With PBE, we obtain for LaFeSi in P4/nmm a N(E) within ~0.2 eV of EF of 0.891 states/eV per atom.
With RPBE, we obtain for a (100) slab of Co6Ru in C2/m (3.9 Å slab) a N(E) within ~0.2 eV of EF of 1.571 states/eV per atom, a DOS spin polarization near EF of -44.47 % and a maximum site-projected spin moment of 1.796 μB.
With PBEsol, we obtain for the (11-20) surface of PbGe in P3m1 (3.9 Å film) a N(E) within ~0.2 eV of EF of 0.463 states/eV per atom.
With LDA, we obtain for a nanosheet of 1T-titanium diselenide (1L) a N(E) within ~0.2 eV of EF of 0.323 states/eV per atom.
With LDA, we obtain for a (110) slab of bcc indium (7.9 Å slab) a N(E) within ~0.2 eV of EF of 0.510 states/eV per atom.
With PBEsol, we obtain for a (11-20) slab of PbHgTi4C2 in P-6m2 (7.8 Å slab) a N(E) within ~0.2 eV of EF of 0.777 states/eV per atom.
Calculations on a (001) slab of Al3Ag in C2/m (14.4 Å slab) with PBEsol (remark: doubtful: the k-mesh, or the interpolation on it, may be too coarse) yield a N(E) within ~0.2 eV of EF of 0.348 states/eV per atom.
Calculations on a (100) slab of NiPtMo in Imm2 (6.7 Å slab) with LDA yield a N(E) within ~0.2 eV of EF of 1.113 states/eV per atom.